DFT results

With r2SCAN meta-GGA, we obtain for Sr5Zn4In (space group P4/mmm, No. 123) a 400–700 nm absorption cross section per volume of a sphere in water in the small-particle limit of 36 μm²/μm³ and a 700–1350 nm absorption cross section per volume of a sphere in water in the small-particle limit of 7.5 μm²/μm³.

Calculations on SmGdV2O8 (space group I-4m2, No. 119) with r2SCAN meta-GGA yield an electron density-of-states effective mass of 0.77 mₑ, a conduction band effective density of states N_c at 300 K of 1.7e+19 cm⁻³, an energy distance to the next-lowest conduction band with the same spin orientation of 0.67 eV, an exchange splitting between the conduction band minima of the two spin channels of 0.06 eV, an effective mass of holes of 4.6 mₑ and a m_dh* of 6.7 mₑ.